Computed values

ordered Sr₁.₅Ca₁.₅Ge₅ in C2
functional: r2SCAN meta-GGA
average volume per atom: 24.3 A^3/atom

Rh3Ga in I4/mmm
functional: DFT (PBEsol)
lattice parameter a: 3.840 Å
unit cell dimension c: 7.421 Å
theoretical density: 11.48 g/cm3
nearest-neighbor distance averaged over all atoms: 2.670 Å

Sc₆Zn₆SnPb₂ in C2/m, P = 9 GPa
functional: DFT (PBEsol)
calculated band gap: 0.00 eV

RuNi5 in Amm2, +3.6% biaxial strain in the (010) plane, other dimensions held
functional: r2SCAN meta-GGA
net magnetic moment μ: 0.83 μB/atom

InAl₅NAs₅ in P3m1
functional: GFN1-xTB (tight binding)
remark: without LO-TO splitting
ω_max(Γ): 477 cm^-1

TiTa3C2 in C2/m
functional: PET-MAD-S 1.6 (machine-learned potential)
G_Hill: 116.0 GPa
Hill Young's modulus E_H: 296.0 GPa
ν_H: 0.276
polycrystalline longitudinal sound velocity: 5.483 km/s
isotropic aggregate V_S: 3.049 km/s
Debye temperature from elastic constants: 423.1 K

MoCu5 in P-62m
functional: DFT (PBEsol)
average DOS within approximately ±0.2 eV of the Fermi level: 0.514 states/eV per atom

Rb2TaNbO6 in Imm2, +1.12% shear strain between [010] and [100]
functional: HSE06 hybrid DFT
nearest-neighbor distance averaged over all atoms: 2.079 Å
smallest first-neighbour distance of oxygen: 1.856 Å
longest O–neighbour distance in the first coordination sphere: 2.006 Å

Ga₂Si₂O₇ in C2/m
functional: PBEsol+D3(BJ)
hole conductivity effective mass (directional harmonic mean): 1.509 m0

Ca₂MnBiO₆ in C2/m, -2.4% [010] uniaxial strain
functional: WC
net magnetic moment μ: 0.29 μB/atom

ordered Si₀.₅Sn₀.₅ in Cm, (001) in-plane biaxial strain of -0.5%
functional: PET-OMat-S (machine-learned potential)
strain energy E_s: 0.453 meV/atom
mean in-plane stress σ_∥ (positive = tensile): -0.497 GPa

FeCo₂Ge₄ in C2/m
functional: DFT (PBEsol)
net magnetic moment μ: 0.10 μB/atom